Calculated properties

individual rhenium adatom on the surface of monolayer 1T-HfS2, adsorbed without reacting with the surface by PBEsol (remark: the same calculation in r2SCAN+rVV10 missed its lab check) → E_bind vs. free atom (> 0 if bound) 5.17 eV
a single Au adatom on bare InP(110), unreacted with the surface by PBEsol (remark: the same calculation in r2SCAN+rVV10 missed its lab check; the program warned about an electronic state) → E_bind vs. free atom (> 0 if bound) 2.59 eV